Ru(acac)2(CO)2(ads) → Ru(CH3C(O)CHC(CH2)O)(acac)(CO)2(ads) + H(ads) on B-precovered Ru(0001) (23.9 B/nm²), 1.59 nm² cell, acac: acetylacetonate by harmonic transition-state theory on r²SCAN+rVV10//rev-vdW-DF2 (remark: the same calculation in rev-vdW-DF2 missed its lab check on clean surfaces' barriers; the surface itself rearranges; the search may have missed a lower arrangement of the layer; may be too fast, as any rise to the separated fragments isn't counted) -> log₁₀ of the forward rate constant k_f (s⁻¹) at 200 °C -0.9, log₁₀ of the forward rate constant k_f (s⁻¹) at 300 °C 1.4, log₁₀ of the forward rate constant k_f (s⁻¹) at 400 °C 3.0, log10 of the reaction probability per incident gas molecule at 300 °C -2.0
reaction Ir(hfac)(CO)2* → Ir(CO)2* + hfac* on Ir(111) precovered with 4.3 C2H5 per nm², 1.61 nm² cell, hfac: hexafluoroacetylacetonate by harmonic transition-state theory on rev-vdW-DF2 (remark: this method missed its lab check on clean surfaces' barriers; the barrier may be too high, as the path starts above the reactants' lowest state; may be too fast, as any rise to the separated fragments isn't counted) -> log₁₀ of the forward rate constant k_f (s⁻¹) at 200 °C -9.3, log₁₀ of the forward rate constant k_f (s⁻¹) at 300 °C -5.6, log₁₀ of the forward rate constant k_f (s⁻¹) at 400 °C -2.9
dissociation of adsorbed CH3CH2CH2CH into adsorbed CH3CH2CH2C and H on Si/Ti-terminated C54 TiSi2(131) (a < b < c setting) by harmonic transition-state theory on r²SCAN+rVV10//rev-vdW-DF2 (remark: the same calculation in rev-vdW-DF2 missed its lab check on barriers) -> log₁₀ of the forward rate constant k_f (s⁻¹) at 200 °C 5.0, log₁₀ of the forward rate constant k_f (s⁻¹) at 300 °C 6.5, log₁₀ of the forward rate constant k_f (s⁻¹) at 400 °C 7.5, log10(k_rev/s⁻¹) at 300 °C, per site at unit coverages 7.6
the reaction AlH(Me-amd)* → AlH* + Me-amd* on Al/Ru-terminated RuAl(110), Me-amd: N,N'-dimethylacetamidinate by harmonic transition-state theory on RPBE//rev-vdW-DF2 (remark: only an estimate, as no saddle converged) -> log₁₀ of the forward rate constant k_f (s⁻¹) at 200 °C -9.7, log₁₀ of the forward rate constant k_f (s⁻¹) at 300 °C -6.2, log₁₀ of the forward rate constant k_f (s⁻¹) at 400 °C -3.7, log10(k_rev/s⁻¹) at 300 °C, per site at unit coverages 6.8
CH3CH2OH* → CH3CH2O* + H* on Mo(110) precovered with 4.5 N(CH3)2/nm², cell cross-section 1.12 nm^2 by harmonic transition-state theory on RPBE//rev-vdW-DF2 (remark: the layer rearranges into a higher form than its reference, and a lower one may exist; the reactant is unbound in this method, so this means little) -> log₁₀ of the forward rate constant k_f (s⁻¹) at 200 °C 6.8, log₁₀ of the forward rate constant k_f (s⁻¹) at 300 °C 7.7, log₁₀ of the forward rate constant k_f (s⁻¹) at 400 °C 8.4
reaction Pt(CH3)3(Cp)* → Pt(CH3)3* + (Cp)* on Pt(111) by harmonic transition-state theory on RPBE//rev-vdW-DF2 (remark: only an estimate, as no saddle converged; the reactant is unbound in this method, so this means little) -> log₁₀ of the forward rate constant k_f (s⁻¹) at 200 °C 3.7, log₁₀ of the forward rate constant k_f (s⁻¹) at 300 °C 5.3, log₁₀ of the forward rate constant k_f (s⁻¹) at 400 °C 6.4
reaction CCHCHCHC* → CHCHC* + CHC* on Al-terminated D0₂₃-ZrAl3(110) by harmonic transition-state theory on rev-vdW-DF2 (remark: this method missed its lab check on barriers) -> log₁₀ of the forward rate constant k_f (s⁻¹) at 200 °C 1.2, log₁₀ of the forward rate constant k_f (s⁻¹) at 300 °C 3.2, log₁₀ of the forward rate constant k_f (s⁻¹) at 400 °C 4.6, log10(k_rev/s⁻¹) at 300 °C, per site at unit coverages 5.3
splitting of surface-bound RhO(acac) into RhO* and acac* at Rh(100), acac: acetylacetonate by harmonic transition-state theory on r²SCAN+rVV10//rev-vdW-DF2 (remark: the same calculation in rev-vdW-DF2 missed its lab check on barriers) -> log₁₀ of the forward rate constant k_f (s⁻¹) at 200 °C 5.7, log₁₀ of the forward rate constant k_f (s⁻¹) at 300 °C 6.9, log₁₀ of the forward rate constant k_f (s⁻¹) at 400 °C 7.8, log10(k_rev/s⁻¹) at 300 °C, per site at unit coverages 9.6
reaction NiCp(NO)* → Ni(cyclo[CCHCHCHCH])(NO)* + H* on Al/Ni-terminated NiAl(110) precovered with 6.4 CH3 per nm², cell cross-section 0.94 nm^2 by harmonic transition-state theory on RPBE//rev-vdW-DF2 (remark: the layer rearranges into a higher form than its reference, and a lower one may exist; may be too fast, as any rise to the separated fragments isn't counted; the reactant is unbound in this method, so this means little) -> log₁₀ of the forward rate constant k_f (s⁻¹) at 200 °C -14.6, log₁₀ of the forward rate constant k_f (s⁻¹) at 300 °C -9.8, log₁₀ of the forward rate constant k_f (s⁻¹) at 400 °C -6.4
the reaction Co(EtCp)2* → Co(EtCp)* + (EtCp)* on Si-terminated CoSi2(111) precovered with 16.1 Si per nm², 1.49 nm² cell by harmonic transition-state theory on r²SCAN+rVV10//rev-vdW-DF2 (remark: the same calculation in rev-vdW-DF2 missed its lab check on clean surfaces' barriers; DFT didn't follow the whole path; may be too fast, as any rise to the separated fragments isn't counted) -> log₁₀ of the forward rate constant k_f (s⁻¹) at 200 °C -3.0, log₁₀ of the forward rate constant k_f (s⁻¹) at 300 °C 0.0, log₁₀ of the forward rate constant k_f (s⁻¹) at 400 °C 2.1, log10 of the reaction probability per incident gas molecule at 300 °C -5.1
elementary step SiHCH3* → CH3* + SiH* over Mo/Si-terminated MoSi2(110) (tetragonal phase) by harmonic transition-state theory on RPBE//rev-vdW-DF2 -> log₁₀ of the forward rate constant k_f (s⁻¹) at 200 °C 0.3, log₁₀ of the forward rate constant k_f (s⁻¹) at 300 °C 2.5, log₁₀ of the forward rate constant k_f (s⁻¹) at 400 °C 4.0, log10(k_rev/s⁻¹) at 300 °C, per site at unit coverages 9.7
HCl(ads) → Cl(ads) + H(ads) on TaSi2(10-12) (Si termination) with 9.2 Cl nm⁻² preadsorbed, cell cross-section 1.53 nm^2 by harmonic transition-state theory on optB88-vdW//rev-vdW-DF2 (remark: the same calculation in rev-vdW-DF2 missed its lab check on clean surfaces' barriers; the surface itself rearranges; the layer has a lower arrangement that the search missed; the layer rearranges into a higher form than its reference, and a lower one may exist; may include a further rebuilding of the surface; the layer is metastable) -> log₁₀ of the forward rate constant k_f (s⁻¹) at 200 °C -3.0, log₁₀ of the forward rate constant k_f (s⁻¹) at 300 °C -0.5, log₁₀ of the forward rate constant k_f (s⁻¹) at 400 °C 1.3
reaction Co(acac)3* → Co(acac)2* + acac* on Co/Si-terminated CoSi(100) precovered with 2.6 CH3 per nm², 1.56 nm² cell, acac: acetylacetonate by harmonic transition-state theory on optB88-vdW//rev-vdW-DF2 (remark: the same calculation in rev-vdW-DF2 missed its lab check on clean surfaces' barriers; the surface itself rearranges; DFT didn't follow the whole path; an earlier saddle may be higher; may be too fast, as any rise to the separated fragments isn't counted) -> log₁₀ of the forward rate constant k_f (s⁻¹) at 200 °C 0.2, log₁₀ of the forward rate constant k_f (s⁻¹) at 300 °C 2.3, log₁₀ of the forward rate constant k_f (s⁻¹) at 400 °C 3.8
the reaction CH3CH(CH3)NCHCHNC(CH2)CH3* → CH3CH(CH3)NCH* + CH3C(CH2)NCH* on Ni/Si-terminated NiSi(010) (axes b < a < c) by harmonic transition-state theory on RPBE//rev-vdW-DF2 (remark: the saddle has no imaginary mode on a rigid slab; may include a sideways shift of the top layer, which this method favours) -> log₁₀ of the forward rate constant k_f (s⁻¹) at 200 °C -3.3, log₁₀ of the forward rate constant k_f (s⁻¹) at 300 °C -0.4, log₁₀ of the forward rate constant k_f (s⁻¹) at 400 °C 1.6, log10(k_rev/s⁻¹) at 300 °C, per site at unit coverages -1.1, log10 of the reaction probability per incident gas molecule at 300 °C -3.9
reaction CuH* → Cu* + H* on Al/Cu-terminated θ-CuAl2(101) by harmonic transition-state theory on optB88-vdW//rev-vdW-DF2 (remark: the same calculation in rev-vdW-DF2 missed its lab check on barriers) -> log₁₀ of the forward rate constant k_f (s⁻¹) at 200 °C 12.0, log₁₀ of the forward rate constant k_f (s⁻¹) at 300 °C 12.2, log₁₀ of the forward rate constant k_f (s⁻¹) at 400 °C 12.3, log10(k_rev/s⁻¹) at 300 °C, per site at unit coverages 10.9
the reaction SiH2I2* → SiH2I* + I* on Si-terminated Mo3Si(110) precovered with 8.9 Cl per nm², 1.35 nm² cell by harmonic transition-state theory on r²SCAN+rVV10//rev-vdW-DF2 (remark: the same calculation in rev-vdW-DF2 missed its lab check on clean surfaces' barriers; it may split as it lands; the layer rearranges into a higher form than its reference, and a lower one may exist) -> log₁₀ of the forward rate constant k_f (s⁻¹) at 200 °C -21.8, log₁₀ of the forward rate constant k_f (s⁻¹) at 300 °C -15.9, log₁₀ of the forward rate constant k_f (s⁻¹) at 400 °C -11.8